Computed values

compound  system  theory  remark  result
amorphous HfO2 with 6.7 OH per nm², after adsorbing 1.7 HCl per nm²  reaction HCl(g) → HCl(surface, split or whole), 1.20 nm² cell  RPA@PBEsol//r²SCAN+rVV10  not checked against measurements; one patch of a glass that a learned potential made  mean reaction energy (from zero up to this coverage) -1.36 eV
hydroxylated wurtzite ZnO(0001) with 5.6 bridging OH per nm², after adsorbing 0.9 HCl per nm²  reaction HCl(g) → HCl(surface, split or whole), 1.08 nm² slab cell  RPBE//r²SCAN+rVV10  not checked against measurements; a rebuilt layer, which a real surface needn't reach; the polar slab has an unscreened field  mean reaction energy (from zero up to this coverage) -1.86 eV
Br-covered Al(111) at a coverage of 7.3 Br atoms/nm², starting from the clean surface  reaction 1/2 Br2(g) → Br(surface), 0.83 nm² slab cell  r²SCAN+rVV10  this method missed its lab check; a rebuilt layer, which a real surface needn't reach  mean reaction energy (from zero up to this coverage) -1.90 eV; mean reaction energy (from 4.8 per nm² up to this coverage) -1.92 eV
HCl/β-Si3N4(10-10) (1.5 molecules nm⁻² adsorbed on the clean surface)  reaction HCl(g) → HCl(surface, split or whole), 1.32 nm² slab cell  r²SCAN+rVV10  not checked against measurements; a rebuilt layer, which a real surface needn't reach  mean reaction energy (from zero up to this coverage) -4.37 eV; mean reaction energy (from 0.8 per nm² up to this coverage) -4.49 eV
F-covered Cu(110) at a coverage of 1.4 F atoms/nm², starting from the clean surface  reaction F(g) → F(surface), 0.72 nm² slab cell  rev-vdW-DF2//r²SCAN+rVV10  r2SCAN+rVV10 missed its lab check  mean reaction energy (from zero up to this coverage) -4.32 eV
hydroxylated α-phase Al2O3(0001) with 15.3 bridging OH per nm², after adsorbing 1.5 HF per nm²  reaction HF(g) → HF(surface, split or whole), 1.37 nm² slab cell  rev-vdW-DF2//r²SCAN+rVV10  not checked against measurements; a rebuilt layer, which a real surface needn't reach  mean reaction energy (from zero up to this coverage) -1.29 eV; mean reaction energy (from 0.7 per nm² up to this coverage) -1.29 eV
O adsorbed on clean Ge(100)-p(2×2) with tilted dimers, 9.4 atoms/nm²  reaction O(g) → O(surface), 1.28 nm² slab cell  r²SCAN+rVV10  this method missed its lab check on metals; a rebuilt layer, which a real surface needn't reach  mean reaction energy (from zero up to this coverage) -5.64 eV
Cl-covered Pt(110) at a coverage of 18.4 Cl atoms/nm², starting from the clean surface  reaction 1/2 Cl2(g) → Cl(surface), 0.87 nm² slab cell  rev-vdW-DF2//r²SCAN+rVV10  r2SCAN+rVV10 missed its lab check; a rebuilt layer, which a real surface needn't reach; its electronic state is in doubt; r2SCAN+rVV10's magnetism here may be an artefact  mean reaction energy (from zero up to this coverage) -1.09 eV; mean reaction energy (from 13.8 per nm² up to this coverage) -0.62 eV
initially bare Ru(0001), after adsorbing 23.8 F per nm²  reaction 1/2 F2(g) → F(surface), 0.76 nm² cell  RPBE//r²SCAN+rVV10  r2SCAN+rVV10 missed its lab check; a rebuilt layer, which a real surface needn't reach  mean reaction energy (from zero up to this coverage) -2.14 eV; mean reaction energy (from 15.9 per nm² up to this coverage) -1.99 eV
AlN(10-10), with one NH2 on each top Al and one H on each top N, after replacing 6.5 NH2 per nm² by F  reaction NH2(surface) + 1/2 F2(g) → F(surface) + 1/2 N2(g) + H2(g), 0.93 nm² slab cell  HSE06//r²SCAN+rVV10  not checked against measurements  mean reaction energy (from zero up to this coverage) -3.06 eV
rearranged form of bare β-Ga2O3(010), after replacing 2.9 O per nm² by 2 F each  reaction O(surface) + F2(g) → 2 F(surface) + 1/2 O2(g), 1.37 nm² cell  HSE06//r²SCAN+rVV10  not checked against measurements; a rebuilt layer, which a real surface needn't reach  mean reaction energy (from zero up to this coverage) -5.15 eV
initially bare bixbyite In2O3(111), after replacing 6.8 O per nm² by S  reaction O(surface) + 1/2 S2(g) → S(surface) + 1/2 O2(g), 1.78 nm² slab cell  RPBE//r²SCAN+rVV10  not checked against measurements  mean reaction energy (from zero up to this coverage) 0.91 eV
anatase TiO2(101) after O-to-Br exchange of 5.2 O atoms/nm² (2 Br per O removed), starting from the clean surface  reaction O(surface) + Br2(g) → 2 Br(surface) + 1/2 O2(g), 1.16 nm² slab cell  r²SCAN+rVV10  not checked against measurements; a rebuilt layer, which a real surface needn't reach  mean reaction energy (from zero up to this coverage) 0.91 eV
Si(110):H, one H on each top Si atom, after substituting F for 9.6 H per nm²  reaction H(surface) + HF(g) → F(surface) + H2(g), 1.25 nm² slab cell  RPBE//r²SCAN+rVV10  r2SCAN+rVV10 missed its lab check on metals  mean reaction energy (from zero up to this coverage) -0.76 eV; mean reaction energy (from 7.2 per nm² up to this coverage) -0.67 eV
hydroxylated rutile SnO2(110), with 4.7 terminal OH and 4.7 bridging OH per nm², after replacing 7.0 OH per nm² by F  reaction OH(surface) + 1/2 F2(g) → F(surface) + 1/2 O2(g) + 1/2 H2(g), 1.29 nm² slab cell  r²SCAN+rVV10  not checked against measurements; sensitive to the slab's thickness  mean reaction energy (from zero up to this coverage) -0.42 eV
I/NiAl(110) with 4.3 I atoms nm⁻² adsorbed on the originally clean surface  reaction 1/2 I2(g) → I(surface), 0.92 nm² slab cell  r²SCAN+rVV10  this method missed its lab check  mean reaction energy (from zero up to this coverage) -1.85 eV; mean reaction energy (from 1.1 per nm² up to this coverage) -1.86 eV